DFT results

NiCoMn$_2$P$_2$ (P2$_1$/m), (010) surface, 3.4 Å thick layer / revPBE / E$_{vac}$ − E$_F$ 4.24 eV
ordered ZnS$_{0.5}$Se$_{0.5}$ (P3m1), (11-20) surface, 7.9 Å thick layer / r2SCAN / valence band maximum below the vacuum level 6.32 eV
c-BN, Al dopant on a B site ($\mathrm{Al_{B}}$), substituted fraction x = 1/27 / PBEsol / computed largest energy gap near the Fermi level 4.102 eV / computed energy separation between the highest filled and lowest empty states 4.102 eV [experimental value: undoped BN (cubic, F-43m): band gap 6.1 eV]
AlGaInSb$_2$As (C2) / MACE-MPA-0 (machine-learned potential) / B$_0$ 49 GPa
cubic InP (F-43m), (110) surface, 4.2 Å thick layer / LDA (remark: doubtful: it includes the strain energy of another functional's geometry) / surface energy per unit area 0.63 J/m^2 [experimental value: surface energy 0.86 J/m² (single crystal, (110) face, indentation bend fracture)]
rock-salt ZrN (Fm-3m), neutral Zr vacancy ($\mathrm{V_{Zr}}$), 32-atom host supercell / PBEsol / density of states within about 0.4 eV of the Fermi energy 0.317 states/eV per atom
GeBiSbSe$_4$ (R3m), two-dimensional crystal, layer number N = 1 / rev-vdW-DF2 / average nearest-neighbor distance ⟨d$_{NN}$⟩ 2.805 Å / thickness between the outermost atoms 10.60 Å / cell parameter a 4.029 Å
SnHgCO (R3m), (11-20) surface, 7.2 Å thick layer / WC / valence band maximum below the vacuum level 5.04 eV
ordered Zr$_{0.25}$Hf$_{0.75}$O$_2$ (Cmmm) / MACE-MPA-0 (machine-learned potential) / average volume per atom 12.9 Å^3/atom
tolbachite (CuCl$_2$) (C2/m), two-dimensional crystal, number of layers: 2 / PBE+D4 / valence band maximum below the vacuum level 6.99 eV
CuBa$_2$O$_3$ (Immm), (001) surface, 19.5 Å thick layer / PBEsol (remark: doubtful) / density of states within about 0.2 eV of the Fermi energy 0.112 states/eV per atom
AgLiCl$_2$ (R-3m), (11-20) surface, 3.7 Å thick layer / PBEsol / average nearest-neighbor distance ⟨d$_{NN}$⟩ 2.305 Å / extent of the slab's atomic coordinates along the surface normal 2.978 Å / closest atom–atom distance 2.289 Å